DFT results

We ran SevenNet-l3i5 (machine-learned potential) on tetragonal Ba2 Hf1 O4 (space group I4/mmm, tetragonal) and found that its volume per atom is 17 A^3/atom.